First-principles data

Q: What does hybrid DFT (HSE06) give for Ca3MgCu2 (space group P4/mmm) (under biaxial strain of -1% in the (100) plane)?
A: The volume per atom is 26.1 A^3/atom.

Task: estimate the hybrid DFT (HSE06) result for CV2 (space group P-3m1) (remark: without LO-TO splitting).
Answer: highest Γ-point phonon frequency 703 1/cm

Q: What does DFT (r2SCAN) give for V2Ru (space group I4/mmm)?
A: The ρ_calc is 8.489 g/cc, the average nearest-neighbor distance is 2.569 angstrom, the unit cell dimension a is 2.965 angstrom, the length of lattice vector c is 9.033 angstrom and the mean distance d_avg of the 14 nearest atoms from the V site is 2.750 angstrom.

Task: estimate the DFT (r2SCAN) result for NiGeF6 (space group R-3).
Answer: polycrystalline shear modulus in the Voigt-Reuss-Hill approximation 41.21 GPa, Hill Young's modulus E_H 93.21 GPa, maximum site-projected spin moment 1.781 Bohr magnetons, ν (Hill average) 0.131, longitudinal wave velocity of the polycrystalline aggregate 4.670 km/s and v_t (polycrystal) 3.043 km/s

Task: estimate the DFT (PBEsol) result for MgPbGeO4 (space group Pmc21) (in the unit cell of CdPbGeO4) (remark: without LO-TO splitting).
Answer: highest Γ-point phonon frequency 502 1/cm

Task: estimate the hybrid DFT (HSE06) result for CrCo2Al (space group I4/mmm).
Answer: DOS within ~0.4 eV of E_F 0.393 states/eV per atom, spin polarization near E_F 31.86 % and maximum site-projected spin moment 1.204 Bohr magnetons

Task: estimate the SCAN result for ScPtZn (space group I4mm).
Answer: theoretical energy band gap 0.00 eV

Task: estimate the HISS result for HfFeIrGa (space group F-43m).
Answer: volume per atom 14.5 A^3/atom